aqueous equilibrium [Cd(C6H4O2)(H2O)3] + C6H4O2²⁻ ⇌ [Cd(C6H4O2)2(H2O)2]²⁻ + H2O, ligand, in any protonation state: catecholate; r²SCAN-D4/SMD//B3LYP-D4 with no outer waters (remark: the same calculation in ωB97M-V/SMD missed its lab check; the method's mean absolute error on like measurements is 10.1 log units); log10 of the binding constant at 25 °C: 15.1
the aqueous equilibrium [Ir(H2O)6]³⁺ + C2H2N3⁻ ⇌ [Ir(C2H3N3)(OH)(H2O)4]²⁺ + H2O, ligand, in any protonation state: 1,2,4-triazole; PBE0-D3(BJ)/SMD//B3LYP-D4 with no outer waters (remark: the same calculation in ωB97M-V/SMD missed its lab check; the method's mean absolute error on like measurements is 10.0 log units); log10 of the binding constant at 25 °C: 30.2
[Ce(H3SiO4)(H2O)7]^3+ + H3SiO4^- <=> [Ce(H3SiO4)2(H2O)6]^2+ + H2O (aqueous), ligand, in any protonation state: silicate; ωB97M-V/C-PCM//B3LYP-D4 with no outer waters (remark: the same calculation in ωB97M-V/SMD missed its lab check); log10 of the binding constant at 25 °C: 31.3
the aqueous equilibrium [Ge(H2O)4]²⁺ + C2O4²⁻ ⇌ [Ge(C2O4)(H2O)] + 3 H2O, ligand, in any protonation state: oxalate; ωB97M-V/SMD//B3LYP-D4 with 12 explicit outer waters (remark: this method missed its lab check; the method's mean absolute error on like measurements is 2.5 log units); log10 of the binding constant at 25 °C: 11.4; standard Gibbs energy of reaction at 25 °C: -64.9 kJ/mol
[Rh(H2O)6]³⁺(aq) + C3H4N2(aq) ⇌ [Rh(C3H4N2)(H2O)5]³⁺(aq) + H2O, ligand, in any protonation state: pyrazole; r²SCAN-D4/SMD//B3LYP-D4 with no outer waters (remark: the same calculation in ωB97M-V/SMD missed its lab check; the method's mean absolute error on like measurements is 10.1 log units); log10 of the binding constant at 25 °C: 9.9
the aqueous equilibrium [Rh(NH3)4(H2O)2]³⁺ + NH3 ⇌ [Rh(NH3)5(H2O)]³⁺ + H2O; r²SCAN-D4/SMD//B3LYP-D4 with 12 explicit outer waters (remark: the same calculation in ωB97M-V/SMD missed its lab check; the method's mean absolute error on like measurements is 2.9 log units); log10 of the binding constant at 25 °C: 8.3
[Mn(H2O)6]^3+ + NO3^- <=> [Mn(NO3)(H2O)5]^2+ + H2O (aqueous), ligand, in any protonation state: nitrate; r²SCAN-D4/SMD//B3LYP-D4 with 12 explicit outer waters (remark: the same calculation in ωB97M-V/SMD missed its lab check; the method's mean absolute error on like measurements is 2.9 log units); log10 of the binding constant at 25 °C: 0.1
aqueous-phase conversion of [Mn(H2O)6]³⁺ to [Mn(C3H2O4)(H2O)4]⁺ by uptake of C3H2O4²⁻ and loss of 2 H2O, ligand, in any protonation state: malonate; r²SCAN-D4/SMD//B3LYP-D4 with 12 explicit outer waters (remark: the same calculation in ωB97M-V/SMD missed its lab check; the method's mean absolute error on like measurements is 2.9 log units; a structure keeps a stray imaginary mode); log10 of the binding constant at 25 °C: 14.4
formation of [Sr(C10H12N2O8)(H2O)3]²⁻ and 6 H2O from aqueous [Sr(H2O)9]²⁺ and C10H12N2O8⁴⁻, ligand, in any protonation state: ethylenediaminetetraacetate; LC-ωPBE-D3(BJ)/SMD//B3LYP-D4 with no outer waters (remark: the same calculation in ωB97M-V/SMD missed its lab check; the method's mean absolute error on like measurements is 10.4 log units); log10 of the binding constant at 25 °C: 27.8
the aqueous equilibrium [Pt(NH2OH)(H2O)3]²⁺ + NH2OH ⇌ [Pt(NH2OH)2(H2O)2]²⁺ + H2O, ligand, in any protonation state: hydroxylamine; DLPNO-CCSD(T)/CBS//B3LYP-D4 plus ωB97M-V/SMD solvation with no outer waters (remark: the same calculation in ωB97M-V/SMD missed its lab check; the method's mean absolute error on like measurements is 9.5 log units); log10 of the binding constant at 25 °C: 13.3